Calculated properties

Crystal	Symmetry	Case	Functional	Energy cost of the most favourable interchange of one beryllium atom and one germanium atom [eV]
Ag₂BeGeS₄	I4̄2m, tetragonal	elements: Be and Ge	DFT-HSE06	1.11